La3SnGe (Fmmm) | r2SCAN | calculated band gap with spin-orbit coupling: 0.00 eV
Ag₅SbTe₆ (C2/m) | HSE06 | calculated band gap with spin-orbit coupling: 0.00 eV
Sc₂NiPtGa₄ (Amm2) | r2SCAN | calculated band gap with spin-orbit coupling: 0.00 eV
Ba₂NiPaO₆ (Fm-3m) | r²SCAN+U | calculated band gap with spin-orbit coupling: 0.00 eV